First-principles data

When the decomposition SiCl₃F* → SiCl₂F* + Cl* over Si-terminated PtSi(011), indexed with b < a < c is calculated with harmonic transition-state theory on optB88-vdW//rev-vdW-DF2 (remark: the same calculation in rev-vdW-DF2 missed its lab check on barriers), the decadic logarithm of the forward rate coefficient in s⁻¹ at 200 °C is 7.6, the decadic logarithm of the forward rate coefficient in s⁻¹ at 300 °C is 8.4, the decadic logarithm of the forward rate coefficient in s⁻¹ at 400 °C is 9.0, the log10 k_b (s⁻¹ per site, unit coverages) at 300 °C is -3.1 and the log10 of the fraction of gas-phase collisions with the surface that lead to reaction at 300 °C is -3.7.

When w-AlN with 8.33% As on the anion sublattice (stress-free, Al48N44As4 cell) is calculated with PBEsol, the √(C_33^D/ρ) is 10.25 km s⁻¹.

We ran harmonic transition-state theory on rev-vdW-DF2 on H₂* dissociation to 2 H* on acac/Ru(0001) at 2.5 acac/nm² (1.59 nm² cell, acac: acetylacetonate) (remark: this method missed its lab check on clean surfaces' barriers) and found that its decadic logarithm of the forward rate coefficient in s⁻¹ at 200 °C is 13.0, its decadic logarithm of the forward rate coefficient in s⁻¹ at 300 °C is 13.1, its decadic logarithm of the forward rate coefficient in s⁻¹ at 400 °C is 13.1, its log10 k_b (s⁻¹ per site, unit coverages) at 300 °C is 6.6 and its decadic logarithm of the reactive sticking coefficient at 300 °C in the absence of blocking by the layer is 0.0.

When a substitutional Au atom adjacent to C at an interstitial site in c-silicon (charge 0, spin 3/2, about Cs symmetry) is calculated with HSE06 (remark: such values missed their lab check; a state with opposed spins is lower; the ground state is unsure; not corrected for spin contamination; values under 150 MHz may be the supercell's), the ZFS parameter D (spin-spin only) is -328 MHz and the magnitude of the spin-spin contribution to the fine-structure parameter E is 76 MHz.

We ran r²SCAN+rVV10 on monoclinic (P21/c) ZrO2 with Te on 6.25% of the cation sites (stress-free, one quasi-random Zr30Te2O64 cell) (remark: not checked against measurements) and found that its calculated E_g (counting any defect levels) is 3.4 eV.

When an O atom (bonded to 3 In; 3.03 Å from the defect) at an O vacancy holding one H (charge +1; as H on metal; the missing O was bonded to 2 Ga and 1 Zn; nearest metals Ga at 1.8 Å, Zn at 2.0 Å, Ga at 2.8 Å, In at 2.9 Å and In at 3.4 Å) in a-InGaZnO₄ is calculated with HSE06 on r²SCAN geometries (remark: such values missed their lab check; a learned potential made the glass; includes a lasting rearrangement of the glass), the ¹⁷O quadrupolar coupling constant C_Q is 6.30 MHz.

When a loss peak (mostly the O-H stretch of hydrogen-bonded OH bonded to two Hf) in the infrared difference spectrum (after less before, reacting groups only, field normal to the surface, 20 cm-1 line width) of the step O-H* + SiMe3(NMe2) → O-SiMe3* + HNMe2 on hydroxylated m-HfO₂(001) with 7.6 bridging OH/nm² (1.1 nm² cell) is calculated with r²SCAN+rVV10 (remark: such values missed their lab check in r2SCAN+rVV10; the product may have lower forms), the harmonic vibrational frequency is 3442 cm⁻¹.

When interstitial B at the Σ3 (111)[1-10] symmetric tilt grain boundary in CsCl-type RhAl (one solute atom per 0.61 nm²) is calculated with r2SCAN (remark: not checked against measurements), the segregation energy at the most stable site, relative to an interstitial site in bulk RhAl (negative = favourable) is -3.38 eV.

When a Zn atom (bonded to 4 O; 2.71 Å from the defect) at an O vacancy holding one H (charge +1; as H on metal; the missing O was bonded to 1 In and 3 Zn; nearest metals Zn at 1.9 Å, Zn at 2.0 Å, Zn at 2.1 Å, Zn at 2.7 Å and In at 3.0 Å) in amorphous indium zinc oxide with an atomic In:Zn ratio of 1:1 is calculated with r2SCAN (remark: not checked against measurements; a learned potential made the glass; includes a lasting rearrangement of the glass; without the cell's charged background, about 0.2 eV higher per unit of positive charge; with the core hole its sign may differ), the initial-state Zn 1s core-level binding energy shift relative to the Zn average in the defect-free film is -0.25 eV and the Zn 1s binding energy shift without final-state effects, relative to the same atom in the absence of the defect is -0.37 eV.

We ran r2SCAN on a Si dangling bond (Si_3≡Si•) with added Cl near the HfO₂/Si(001) interface (0.6 Å into the Si from interface 1, the upper (001) face of Si against HfO2) (remark: one site in one model; the site was built around H, so may be tight; a lower structure may be missing; not checked against measurements) and found that its detachment energy of chlorine as a free atom, with the charge state staying at 0 is 3.18 eV, its Cl binding energy with respect to the isolated atom, Fermi energy at the valence-band edge of Si (positive if binding is favourable) is 3.18 eV, its binding energy relative to an isolated Cl atom with the Fermi level at Si midgap (positive = bound) is 3.18 eV and its binding energy referenced to a single Cl atom in vacuum (n-type limit with E_F at the Si CBM, positive for exothermic binding) is 3.04 eV.

We ran rev-vdW-DF2 on SiCl₂N(C(CH₃)(NCH₃))(CH₃)* → SiClN(C(CH₃)(NCH₃))(CH₃)* + Cl* on the Co/Si-terminated CoSi(100) surface and found that its d(Si–Cl) at the transition state for the bond being cleaved is 3.49 Å, its transition-state imaginary-mode wavenumber with immobile slab atoms, sign dropped is 51 cm⁻¹, its q_Bader(ads) at the TS is -0.55 e and its zero-point energy correction to the forward activation energy is -0.04 eV.

When the reaction Si-O + HCl → Si-Cl + H-O of one molecule with one Si-O bond in amorphous SiO₂ with one OH group per six Si atoms (Si₃₆O₇₅H₆ model) (at one 1.61 Å bond picked for a low product, with the attacked Si bonded to 4 O, and the leaving O to 2 Si at an angle of 141° to the bond, at the transition state) is calculated with r²SCAN+rVV10 (remark: the glass is a bond-switching model), the QTAIM charge of the attacked Si center is 3.22 e, the Bader effective charge of the departing O atom is -1.56 e, the partial charge (Bader) on the molecule's Cl is -0.69 e and the q_Bader(transferred H) is 0.65 e.

We ran PBE0-D3(BJ)//ωB97X-D3(BJ) on the gas-phase ion-pair formation e⁻ + AsH(iPr) → As(iPr)⁺ + H⁻ + e⁻ (remark: not checked against measurements) and found that its thermochemical threshold at 0 K is 10.11 eV.

When a single Mo adatom on a coherently strained Co bilayer on a substrate of Cu(111) is calculated with RPBE (remark: the same calculation in r2SCAN+rVV10 missed its lab check on metal adatoms; the added element's arrangement is assumed), the E_ads (vs. isolated atom, negative = bound) is -3.522 eV.

We ran HSE06-D3(BJ)//r²SCAN+rVV10 with a ωB97M-V cluster correction on the etch step (*N)SiF3 + HF(g) → *NH + SiF4(g) (HF breaking the last Si-N back bond; once the site has reacted with 2 HF) on OH/NH-terminated β-Si₃N₄(0001) (6.0 OH/nm², 6.0 NH/nm²) (1.50 nm² cell) (remark: not checked against measurements; the reference surface relaxed to a lower form; the surface is metastable, as it has a lower form) and found that its E_ads = E(surface + reactant) − E(surface) − E(reactant) is -0.61 eV, its reaction energy from separated reactants to separated products is -0.70 eV, its ΔE (separated reactants → adsorbed products) is -0.97 eV and its E_des of the gaseous product is 0.27 eV.

We ran r²SCAN with semicore states on an O atom (bonded to 3 Ga at 1.85 to 1.92 Å) in a-Ga₂O₃ (defect-free, quenched sample 1) (remark: such values missed their lab check; a learned potential made the glass) and found that its ¹⁷O quadrupolar coupling constant C_Q is 5.02 MHz.